Calculated properties

TiVWCo9 [R3m] by MS-B86bl -> average DOS within approximately ±0.4 eV of the Fermi level 0.796 states/eV per atom
YAl [Pm-3m], neutral Al-on-Y antisite, 32-atom cell by LAK -> average DOS within approximately ±0.4 eV of the Fermi level 0.371 states/eV per atom
trigonal NiRu [#156], Cu_Ni (site 3 of 4), 6.25% Cu doping by DFT-HSE06 -> average DOS within approximately ±0.4 eV of the Fermi level 0.705 states/eV per atom
monoclinic Sb6ScY5 [#12] by BLYP -> average DOS within approximately ±0.4 eV of the Fermi level 0.151 states/eV per atom
WRu6Al5 [Cmmm], neutral Al vacancy (site 3 of 3), 36-atom cell by mBEEF -> average DOS within approximately ±0.4 eV of the Fermi level 0.637 states/eV per atom
orthorhombic C2InZnZr4 [#38] by DFT-r2SCAN -> average DOS within approximately ±0.4 eV of the Fermi level 0.527 states/eV per atom
cubic AgCd [#221] by DFT-r2SCAN -> average DOS within approximately ±0.4 eV of the Fermi level 0.248 states/eV per atom
orthorhombic CaIrMg2 [#63], Pb_Mg, 1 out of 16 by DFT-PBEsol -> average DOS within approximately ±0.4 eV of the Fermi level 0.470 states/eV per atom
tetragonal vanadium disulfide [#136] by optB86b-vdW+SOC -> average DOS within approximately ±0.4 eV of the Fermi level 0.826 states/eV per atom
tetragonal Mg6Sn2Sr [#123], neutral V_Sr, 36-atom supercell by BEEF-vdW -> average DOS within approximately ±0.4 eV of the Fermi level 0.356 states/eV per atom
La4SiAs2Se [P2/m] by DFT-PBEsol (remark: doubtful: the average over energy may be far from the value at the Fermi level itself, and can even change the other way) -> average DOS within approximately ±0.4 eV of the Fermi level 0.333 states/eV per atom
Sc9ZrAl2 [P4/mmm] by DFT-r2SCAN -> average DOS within approximately ±0.4 eV of the Fermi level 1.245 states/eV per atom